Task: estimate the DFT (r2SCAN) result for tetragonal NbSbP2O10 [P4mm] (-1.6% isotropic strain within the (001) plane).
Answer: elastic strain energy 7.689 meV per atom and average in-plane stress (σxx + σyy)/2 (tensile > 0) -6.717 GPa

Q: What does DFT-PBEsol give for 4H-carborundum (under biaxial strain of -1.5% in the (11-20) plane, other dimensions fixed)?
A: The elastic strain energy is 9.549 meV per atom and the average in-plane stress (σxx + σyy)/2 (tensile > 0) is -9.196 GPa.

Q: What does DFT-PBEsol give for trigonal ordered In0.25Al0.75N [P3m1] (+3% strain along [0001], no Poisson relaxation)?
A: The elastic strain energy is 10.99 meV per atom and the σ_uniaxial (tensile > 0) is 10.17 GPa.

Q: What does GFN1-xTB (tight binding) give for β-Si3N4 [P63/m] (+2.25% shear strain between [0001] and [11-20])?
A: The elastic strain energy is 1.281 meV per atom and the tangential stress is 1.608 GPa.

Q: What does DFT-PBEsol give for monoclinic Al2SSe2 [Cc] (+1% isotropic strain within the (010) plane)?
A: The elastic strain energy is 0.992 meV per atom and the average in-plane stress (σxx + σyy)/2 (tensile > 0) is 0.663 GPa.

Q: What does DFT (r2SCAN) give for Cs2K2Mg4SbAs3 [I4mm] (+1.5% biaxial strain in the (001) plane, other dimensions held)?
A: The elastic strain energy is 2.786 meV per atom and the average in-plane stress (σxx + σyy)/2 (tensile > 0) is 0.931 GPa.

Task: estimate the PET-OMat-S (machine-learned potential) result for rhombohedral ordered In0.5Al0.5N [R3m] (-1.6% isotropic strain within the (10-10) plane).
Answer: elastic strain energy 6.629 meV per atom and average in-plane stress (σxx + σyy)/2 (tensile > 0) -5.062 GPa

Task: estimate the DFT (LDA) result for trirutile-type MgBi2O6 (+0.5% isotropic strain within the (001) plane).
Answer: elastic strain energy 0.430 meV per atom and average in-plane stress (σxx + σyy)/2 (tensile > 0) 1.059 GPa

Task: estimate the DFT (r2SCAN) result for InB3N4 [Cm] (+1% biaxial strain in the (001) plane).
Answer: elastic strain energy 2.695 meV per atom and average in-plane stress (σxx + σyy)/2 (tensile > 0) 5.281 GPa

Task: estimate the MACE-MPA-0 (machine-learned potential) result for rhombohedral caesium hexafluoroosmate(V) [R-3m] (+1.2% [1-100]/[11-20] shear strain).
Answer: elastic strain energy 0.074 meV per atom and tangential stress 0.093 GPa

Q: What does DFT (r2SCAN) give for tetragonal Mg-Al-In compound MgAlIn2 [I-4m2] (+1.5% isotropic strain within the (001) plane) (remark: doubtful)?
A: The elastic strain energy is 2.612 meV per atom.

Task: estimate the DFT (r2SCAN) result for Cu3AsS4 [Pmn21] (+1% biaxial strain in the (100) plane).
Answer: elastic strain energy 1.718 meV per atom and average in-plane stress (σxx + σyy)/2 (tensile > 0) 1.514 GPa

Q: What does DFT (r2SCAN) give for orthorhombic Cu6SnWSe4S4 [Imm2] (under biaxial strain of +2.4% in the (010) plane, other dimensions fixed)?
A: The elastic strain energy is 9.616 meV per atom and the average in-plane stress (σxx + σyy)/2 (tensile > 0) is 2.893 GPa.

Task: estimate the rVV10 result for YLu2F3Br6 [C2/m] (+1% uniaxial strain along [001], other dimensions held).
Answer: elastic strain energy 0.485 meV per atom and σ_uniaxial (tensile > 0) 0.559 GPa

Q: What does DFT (r2SCAN) give for YZrIr2Al [I-4m2] (+2.4% uniaxial strain along [001]) (remark: doubtful)?
A: The elastic strain energy is 4.840 meV per atom.

Q: What does SevenNet-0 (machine-learned potential) give for tetragonal Dy-Ti-Co compound DyTi2Co2 [I4/mmm] (uniaxial [100] strain of +0.75%) (remark: doubtful: it relaxed to a cell whose proportions differ from the given one's by over 8%)?
A: The elastic strain energy is 0.262 meV per atom and the σ_uniaxial (tensile > 0) is 0.667 GPa.

Q: What does r2SCAN+rVV10 give for trigonal stannous iodide [P3m1] (+2.25% [0001]/[1-100] shear strain)?
A: The elastic strain energy is 0.426 meV per atom and the tangential stress is 0.149 GPa.

Q: What does TM give for tetragonal Ir-Ga-Al compound Ir3Ga2Al [P4/mmm] (+1.5% isotropic strain within the (001) plane)?
A: The elastic strain energy is 7.551 meV per atom and the average in-plane stress (σxx + σyy)/2 (tensile > 0) is 5.405 GPa.

Task: estimate the DFT-PBEsol result for tetragonal Pb3SnSeTe3 [P4/mmm] (under biaxial strain of +3% in the (001) plane, other dimensions fixed).
Answer: elastic strain energy 22.02 meV per atom and average in-plane stress (σxx + σyy)/2 (tensile > 0) 3.403 GPa

Task: estimate the rigid-ion Morse (force field) result for tetragonal titanium orthosilicate [I-4] (+2% isotropic strain within the (001) plane).
Answer: elastic strain energy 4.291 meV per atom and average in-plane stress (σxx + σyy)/2 (tensile > 0) 1.705 GPa

Q: What does PET-OMAD-S+D3(BJ) (machine-learned potential) give for tetragonal silver mercury gallium telluride (AgHg2GaTe4) [I-42m] (-2.4% isotropic strain within the (001) plane)?
A: The elastic strain energy is 4.422 meV per atom and the average in-plane stress (σxx + σyy)/2 (tensile > 0) is -0.954 GPa.

Task: estimate the rev-vdW-DF2 result for orthorhombic SiS2 [Ibam] (+1.8% shear strain between [100] and [010]).
Answer: elastic strain energy 0.294 meV per atom and tangential stress 0.217 GPa

Task: estimate the r2SCAN+D3(BJ) result for tetragonal potassium azide (uniaxial [100] strain of -2%).
Answer: elastic strain energy 1.090 meV per atom and σ_uniaxial (tensile > 0) -0.930 GPa

Task: estimate the rVV10 result for trigonal GeZr2S3Se3 [P3m1] (+1.5% isotropic strain within the (10-10) plane).
Answer: elastic strain energy 2.255 meV per atom and average in-plane stress (σxx + σyy)/2 (tensile > 0) 1.004 GPa

Q: What does PET-MAD-S 1.6 (machine-learned potential) give for tetragonal Au2HgGeTe4 [I-42m] (uniaxial [100] strain of -1%)?
A: The elastic strain energy is 0.172 meV per atom and the σ_uniaxial (tensile > 0) is -0.177 GPa.

Q: What does PET-OMat-S (machine-learned potential) give for monoclinic sodium gallium arsenide (NaGaAs) [C2/m] (under biaxial strain of -3% in the (001) plane, other dimensions fixed)?
A: The elastic strain energy is 11.87 meV per atom and the average in-plane stress (σxx + σyy)/2 (tensile > 0) is -2.841 GPa.

Task: estimate the PET-OMat-S+D3(BJ) (machine-learned potential) result for rhombohedral indium aluminum sulfide (InAlS3) [R3m] (under biaxial strain of +2.25% in the (0001) plane, other dimensions fixed).
Answer: elastic strain energy 9.482 meV per atom and average in-plane stress (σxx + σyy)/2 (tensile > 0) 3.035 GPa

Q: What does PET-OMat-S (machine-learned potential) give for β-trigermanium tetranitride (-2% isotropic strain within the (10-10) plane)?
A: The elastic strain energy is 10.80 meV per atom and the average in-plane stress (σxx + σyy)/2 (tensile > 0) is -6.952 GPa.

Q: What does PET-OMAD-S (machine-learned potential) give for hexagonal RbAlPH [P63mc] (-3% isotropic strain within the (0001) plane)?
A: The elastic strain energy is 12.59 meV per atom and the average in-plane stress (σxx + σyy)/2 (tensile > 0) is -3.181 GPa.

Task: estimate the DFT-PBEsol result for monoclinic GeSiN2O [Cm] (+1.5% isotropic strain within the (001) plane).
Answer: elastic strain energy 4.690 meV per atom and average in-plane stress (σxx + σyy)/2 (tensile > 0) 3.886 GPa

Task: estimate the DFT (LDA) result for laitakarite (Bi4Se3) (+3% isotropic strain within the (0001) plane).
Answer: elastic strain energy 12.68 meV per atom and average in-plane stress (σxx + σyy)/2 (tensile > 0) 2.305 GPa

Q: What does PET-OMAD-S+D3(BJ) (machine-learned potential) give for triclinic InPS3Se [P1] (uniaxial [001] strain of -3%)?
A: The elastic strain energy is 2.678 meV per atom and the σ_uniaxial (tensile > 0) is -1.212 GPa.